Computed values

When rhombohedral Cu2CoTi3S8 in R-3m, rhombohedral is calculated with r2SCAN meta-GGA, the electrons per atom (filled shells, S 3p) is 4.7 and the band centre from the Fermi level (filled shells, S 3p) is -3.98 eV.
When trigonal AsPoBr in P3m1, trigonal is calculated with r2SCAN+rVV10, the field gradient Vzz (Br) is 10.4 ×10²¹ V/m², the field gradient's asymmetry (Br) is 0.00, the quadrupole coupling size (Br) is 78.0 MHz and the highest NQR line (Br) is 39.0 MHz.
We ran r2SCAN meta-GGA on tetragonal Li2(BF4)F in I41/amd, tetragonal and found that its elastic constant (C11) is 91.8 GPa, its elastic constant (C12) is 25.1 GPa, its elastic constant (C13) is 36.2 GPa, its elastic constant (C33) is 98.9 GPa, its elastic constant (C44) is 32.3 GPa and its elastic constant (C66) is 24.0 GPa.
We ran r2SCAN meta-GGA on cubic CaLaAu2 in Fm-3m, cubic and found that its permittivity at 633 nm (ε1) is -9.2 and its permittivity at 633 nm (ε2) is 9.4.
When triclinic C17H11NdO11 in P-1, triclinic is calculated with HSE06 hybrid DFT (remark: 4f levels left out), the computed band gap is 4.04 eV.
We ran r2SCAN meta-GGA on cubic LaRh4Sn in F-43m, cubic and found that its interband ε2 (3 eV) is 11 and its interband ε2 (5 eV) is 11.
When tetragonal EuScAs in I4/mmm, tetragonal is calculated with r2SCAN meta-GGA, the net magnetic moment is 2.70 μB per atom.
We ran r2SCAN meta-GGA on cubic ScAuZnAl in F-43m, cubic and found that its shear modulus is 37.3 GPa, its Young's modulus is 101 GPa, its Poisson ratio is 0.35, its density is 8.24 g/cm³, its hydrostatic bulk modulus is 114 GPa and its universal anisotropy index is 2.0.
When tetragonal BaPd2InGe in P4/nmm, tetragonal is calculated with r2SCAN meta-GGA, the field gradient Vzz (Ba) is 1.96 ×10²¹ V/m², the field gradient's asymmetry (Ba) is 0.00, the quadrupole coupling size (Ba) is 11.2 MHz, the highest NQR line (Ba) is 5.59 MHz, the field gradient Vzz (In) is -4.54 ×10²¹ V/m² and the field gradient's asymmetry (In) is 0.00.
We ran r2SCAN meta-GGA on tetragonal SrCuGe3 in I4mm, tetragonal and found that its computed band gap is 0.00 eV.
When tetragonal CsKEu2Sb2 in P4mm, tetragonal is calculated with r2SCAN+rVV10, the formation energy is -0.92 eV per atom.
When tetragonal ordered SrIn2.5Ga1.5 in P-4m2, tetragonal is calculated with r2SCAN meta-GGA, the states at the Fermi level is 0.21 per eV per atom.
When orthorhombic La4Au3Ga in Pmm2, orthorhombic is calculated with r2SCAN meta-GGA, the states at the Fermi level per eV per atom of its element (La 5d) is 1.02, the states at the Fermi level per eV per atom of its element (La 4f) is 0.12, the states at the Fermi level per eV per atom of its element (Au 5d) is 0.057, the states at the Fermi level per eV per atom of its element (Ga 4s) is 0.027 and the states at the Fermi level per eV per atom of its element (Ga 4p) is 0.85.
We ran r2SCAN meta-GGA on orthorhombic LuFeH5 in Cmcm, orthorhombic and found that its distance to the next valence band is 0.03 eV.
We ran r2SCAN meta-GGA on tetragonal La2Rh3CuAs4 in P-4m2, tetragonal and found that its formation energy is -0.99 eV per atom.
We ran r2SCAN meta-GGA on orthorhombic TiNbZnSn in Pmmm, orthorhombic and found that its nearest neighbours (Ti–Nb) is 2.84 Å and its nearest neighbours (Zn–Sn) is 2.84 Å.